Calculated properties

The reaction Ru(C5H5)(CO)2* + H2 → RuH(C5H5)(CO)2* + H* (with that H on an atom that held the fragment, and then RuC7H6O2 leaves to the gas) on amorphous SiO2 with 4.1 OH per nm², carrying the product of O-H* + RuCpEt(CO)2 → O-Ru(C5H5)(CO)2* + C2H6 (1.45 nm² cell, gas at 10 Pa) was studied in transition-state theory on rev-vdW-DF2//r2SCAN+rVV10 (remark: not checked against measurements; an upper limit; one patch of a glass that a learned potential made; the precursor's own reaction is doubtful; the slab has a lower form), where its log10 of the net rate per site in s⁻¹, ignoring competing reactions (150 °C) equals -9.5, its log10 of the net rate per site in s⁻¹, ignoring competing reactions (250 °C) equals -7.0, its log10 of the net rate per site in s⁻¹, ignoring competing reactions (350 °C) equals -5.2 and its log10 of the net rate per site in s⁻¹, ignoring competing reactions (450 °C) equals -4.0.